| Crystal | Symmetry | System | Method | Remark | Result |
|---|---|---|---|---|---|
| gaseous GeH2(NH2)2 | - | name: diaminogermane | B2GP-PLYP-D3(BJ)//ωB97X-D3(BJ) | not checked against measurements | vertical ionization potential 9.58 eV; AIE 8.64 eV |
| gas-phase reaction Al(EtCp)Cl2 → AlHCl2 + cyclo[C(CHCH3)CHCHCHCH] | - | - | PBE0-D3(BJ) | not checked against measurements | ΔHr(T = 298 K) 203.4 kJ mol⁻¹; entropy of reaction at 298 K and 1 bar 179 J/(mol K) |
| amorphous InGaZnO4 (cooled at 3 K/ps) | - | O atom (of a hydroxyl; neighbours Ga at 1.85 Å (which has 4 O), Ga at 2.14 Å (5 O); H at 0.992 Å; 0.99 Å from the defect) at interstitial H (charge +1; as a hydroxyl; nearest metals Ga at 2.3 Å, Ga at 2.6 Å, In at 2.8 Å, In at 3.1 Å and In at 3.1 Å) | r²SCAN | such values missed their lab check; a learned potential made the glass; the sign means little, as η is near 1 | oxygen-17 quadrupolar coupling C_Q 5.59 MHz; quadrupole asymmetry parameter η 0.81 |
| orthorhombic I3 O1 W1 | #58 | - | rev-vdW-DF2 | not checked against measurements; open d shells are described poorly without a U | enthalpy of formation at 298 K, harmonic phonons, from solid W with O2 gas at 1 bar and I2 gas at 1 bar -0.929 eV/atom |
| alpha-phase Al2O3 with a clean exposed (0001) plane | - | ordered monolayer of the carboxylic acid C13H10O2 (R-COOH → RCOO* + H*, R = biphenyl-4-yl, H* on a surface anion), 3.41 molecules/nm², 2 per cell | BEEF-vdW on rev-vdW-DF2 geometries | this kind of calculation missed its lab check; such changes were mostly too negative | ΔΦ (vacuum level shift, no band bending) -1.26 eV |
| interstitial C in a stack of amorphous HfO2 between TiN(001) electrodes with 5.2 more O per nm² | - | in the electrode's outer plane at interface 1, 8.6×10¹³ per cm² | HSE | one site in one model; includes another atom's leaving its site; includes a wider rearrangement of the stack; only its sign was checked against measurements | shift of the metal/oxide barrier for electrons (positive toward higher effective work function) -0.08 eV |
| 3-atom Ni cluster on α-cristobalite SiO2(101) with 4.9 F per 100 Å² | - | - | r2SCAN+rVV10 | this method missed its lab check; reactions weren't searched for, so a lower one may exist | energy of the surface-bond-breaking configuration relative to the lowest-energy intact configuration -0.47 eV |
| tetragonal tungsten silicide | #139 | ruthenium hopping between interstitial positions | RPBE on r2SCAN geometries | not checked against measurements; may not be converged with the cell's size | E_sol of Ru at the highest saddle point (μ_Ru = E_bulk) 7.69 eV |
| surface reaction N2H4(ads) → NH2NH(ads) + H(ads) on Cp-covered Ru(0001) (1.9 Cp nm⁻²) | - | in-plane cell area 1.59 nm² | RPBE//rev-vdW-DF2 | - | forward barrier Ea,fwd, referenced to the adsorbed reactant 0.74 eV; reverse barrier height, Eb,rev, from products at infinite separation on the surface 1.51 eV |
| initially clean Si(100)-p(2×2) with buckled dimers after adsorption of 0.8 HBr molecules per nm² | - | reaction HBr(g) → HBr(surface, split or whole), surface area of 1.18 nm² per cell | rev-vdW-DF2//r2SCAN+rVV10 | r2SCAN+rVV10 missed its lab check on metals | mean ΔE_rxn from zero up to this coverage -2.73 eV |
| pristine monoclinic HfO2(-111) | - | F atom (bonded to C, and to Hf of the surface; one of 2 alike) of intact adsorbed octafluorocyclobutane, coverage = 0.76/nm2 | r2SCAN ΔSCF on r2SCAN+rVV10 geometries | its lab check passed, but had no case like this | F 1s binding energy (referenced to the vacuum level of the adsorbate-free surface, calibrated to one measured line) 694.22 eV |
| B on N's site beside a vacancy of N in free-standing monolayer h-BN | - | - | HSE | such values missed their lab check | (+/0) thermodynamic transition level above the valence band edge 1.22 eV; charge-state transition energy E(+1/0) on the absolute vacuum scale -5.35 eV; (0/-) thermodynamic transition level above the valence band edge 4.02 eV; charge-state transition energy E(0/-1) on the absolute vacuum scale -2.55 eV |
| β-Si3N4 | P63/m | Al on Si's site next to interstitial H, charge -1, spin 1/2, about Cs symmetry, nucleus: H with 3 N at 2.37 to 2.51 Å, 1 Al at 2.59 Å and 1 Si at 2.71 Å, part of the defect and with the most spin | r2SCAN on HSE06 geometries | this charge is never the stable one | isotropic hyperfine constant a of the ¹H nucleus 1355 MHz; T(¹H) (A∥ = A_iso + 2T) 1.20 MHz; Voronoi spin population of the atom 0.781 electrons |
| OH-covered Cu2O(100) (5.6 bridging OH per nm²), a model for native Cu oxide | - | reaction Ru(EtCp)2 → C14H17Ru* + H* (by C-H scission, and then H2O leaves to the gas; Ru(EtCp)2 = bis(ethylcyclopentadienyl)ruthenium) at a full inhibitor layer of acetylacetone (enol) (bound by Hacac + OH* → C5H7O2* + H2O; 2.8 per nm²), less one molecule per cell,, A = 1.43 nm² per cell | rev-vdW-DF2//r2SCAN+rVV10 | not checked against measurements | ETS − E(separated reactants) 0.78 eV; activation barrier relative to the adsorbed state 1.54 eV; shift of the transition-state energy by the inhibitor, inhibited less uninhibited surface, each at its best site 0.07 eV; reaction energy before product desorption, relative to the separated reactants -0.13 eV; reaction energy including product desorption, relative to the separated reactants 0.09 eV |
| amorphous oxide with a metal composition of In:Ga:Zn = 3:1:1 | - | In atom (bonded to 6 O; 2.71 Å from the defect) at interstitial H (charge +1; as a hydroxyl; nearest metals In at 2.6 Å, In at 2.7 Å, In at 2.8 Å, Ga at 2.8 Å and In at 3.0 Å) | r²SCAN | such values missed their lab check, which had only other elements; a learned potential made the glass | ¹¹⁵In nuclear quadrupole coupling constant (C_Q) -84 MHz; quadrupole asymmetry parameter η 0.62 |
| Ge(100)-(2×1) with two H per dimer, one on each dimer atom | - | BCl3 adsorbed, A = 1.28 nm² per cell | r2SCAN+rVV10 | - | dipole moment change per cell upon adsorption (positive end outward = positive) -0.43 e Å; ΔZPE for adsorption 0.01 eV; harmonic adsorption entropy at 250 °C and 1 bar -156 J/(mol K) |
| amorphous oxide with a metal composition of In:Ga:Zn = 2:2:1 | - | In atom (bonded to 6 O at 2.09 to 2.30 Å), pristine structure from quench run 3 | r2SCAN with semicore states | such values missed their lab check, which had only other elements; a learned potential made the glass | ¹¹⁵In nuclear quadrupole coupling constant (C_Q) -151 MHz |
| gaseous Ga(O)Me | - | name: methyloxogallium | ωB97M-V without VV10//ωB97X-D3(BJ) | - | permanent electric dipole moment 5.89 D |
| β-carborundum | - | sodium interstitial (Na_i) | DD-RSH-CAM | a lower state may be missing; this method missed its lab check | upper limit of the stable charge-state range 1 e; lower end of the stable charge-state range 0.00 e |
| gas-phase dissociation GaMe2Ph⁺ → GaMe2 + Ph⁺ | - | - | ωB97M-V//ωB97X-D3(BJ) | not checked against measurements | ΔE_diss(0 K) 3.32 eV |
| Cu adatom on free-standing single-layer hexagonal BN with an SW defect | - | as adsorbed, bottom-side approach | r2SCAN+rVV10 | the atom heals the defect | Bader charge on the Cu atom -0.01 e; Hirshfeld spin moment of Cu 0.60 μB; net magnetic moment (spin) 1 μB; d_min(Cu–B) 2.07 Å |
| gaseous PtOBr2 | - | name: dibromooxoplatinum | binary-encounter-Bethe (BEB) theory on Hartree-Fock orbitals with an ωB97M-V threshold | not checked against measurements; its ionization threshold is unsure; Hartree-Fock's electronic state may differ from DFT's; a ground state's spin is unsure | total electron-impact ionization cross section at 100 eV 12.8 Å²; total electron-impact ionization cross section at 200 eV 10.2 Å²; total electron-impact ionization cross section at 500 eV 6.05 Å²; total electron-impact ionization cross section at 1000 eV 3.68 Å² |
| diamond(111), with one H on each top C atom | - | recoil ejection of CH from the surface, 0.88 nm² cell, 0 K, initial velocity along the outward normal given to the whole CH unit, which is anchored by 3 C-C bonds and whose C sits 1.10 Å below the top atom | r²SCAN | Bader's method divides the host's own bonds unreliably | Bader effective charge of the struck carbon atom before momentum transfer -0.01 e; mean Bader charge on the bonded C neighbors before the kick 0.02 e |
| wurtzite Al0.75Sc0.25N containing 8.33 at.% indium relative to total cations | - | zero external stress, single Al32Sc12In4N48 SQS cell, concerted ferroelectric switching via layered hexagonal geometry | LDA | the same calculation in r2SCAN+rVV10 missed its lab check; real films switch at far lower fields | intrinsic coercive field from the maximum slope of the switching path, forward 15.9 MV/cm; intrinsic coercive field from max. dE/dP along the path, backward switching 15.2 MV/cm |
| gas-phase dissociative ionization e⁻ + FeCp(CO) → FeCp⁺ + CO + 2 e⁻ | - | - | PBE0-D3(BJ)//ωB97X-D3(BJ) | not checked against measurements | minimum energy thermochemically required for the reaction at 0 K 8.43 eV |
| CH2C(O)O adsorbed on Pt(111) | - | - | rev-vdW-DF2 | - | d_min(C–Pt), adsorbate C to surface Pt 2.12 Å; d_min(O–Pt), adsorbate O to surface Pt 2.10 Å; adsorbate C–H bond length 1.09 Å; d(C–C) in the adsorbate 1.47 Å; adsorbate C–O bond length 1.30 Å |
| InCl3 adsorbate on the clean (111) surface of iridium | - | molecularly adsorbed at 0.98 per nm² | r2SCAN+rVV10 | this method missed its lab check; counts from the monomer, though the vapour can be largely dimers; at best metastable, as a reacted form is lower in r2SCAN+rVV10 | E_ads (negative for stable adsorption) -2.86 eV |
| cleavage of the Si(OH)2-Si backbond by F⁻ in water on an edge of the H-capped Si10 cage model of Si(100) | - | with 3 extra explicit water molecules and 1 M etchant, via an associative route | ωB97M-V/C-PCM//B3LYP-D4 | this method missed its lab check | ΔG‡ at 25 °C (maximum rise in G from the reactants or any prior minimum) 32.6 kJ mol⁻¹; log10(k_Eyring/s⁻¹) per bond at 25 °C with 1 mol/L etchant 7.1 |
| Al(CH3)ClI(ads) → Al(CH3)I(ads) + Cl(ads) on Al-terminated Al3Ti(110) | - | - | rev-vdW-DF2 | this method puts whole depositions too far uphill | reaction energy with each species adsorbed separately 0.19 eV |
| amorphous ternary oxide containing gallium and zinc in a mole ratio of 2 to 1 | - | Zn atom (bonded to 4 O; 2.83 Å from the defect) at interstitial H (charge +1; as a hydroxyl; nearest metals Zn at 2.3 Å, Ga at 2.4 Å, Zn at 2.6 Å, Zn at 2.8 Å and Ga at 3.1 Å) | r²SCAN | not checked against measurements; a learned potential made the glass; without the cell's charged background, about 0.2 eV higher per unit of positive charge; with the core hole its sign may differ | initial-state Zn 1s core-level shift (CLS) from the mean Zn binding energy in the defect-free film -0.10 eV; initial-state Zn 1s core-level binding energy shift relative to the same atom in the defect-free structure 0.30 eV |
| gaseous V(OMe) | - | name: methoxovanadium | PBE0-D3(BJ)//ωB97X-D3(BJ) | not checked against measurements | vertical ionization potential 6.75 eV; AIE 6.50 eV; electron affinity (vertical) 0.50 eV; electron affinity E(optimized neutral) − E(optimized anion) 0.54 eV; vertical electron detachment energy of the anion 0.58 eV |
| W-substituted SnO2 (P42/mnm, Sn-site dopant fraction x = 6.25%, N_W = 1.7×10²¹ cm⁻³) | - | non-SOC calculation, ordered array of neutral impurities, host at its undoped r2SCAN lattice constants | LAK on r2SCAN geometries | not checked against measurements; one dopant per cell can't show mixed charge states; dopant states pin the Fermi level, so the carrier count is an estimate | number of free electrons per dopant atom 0.34 |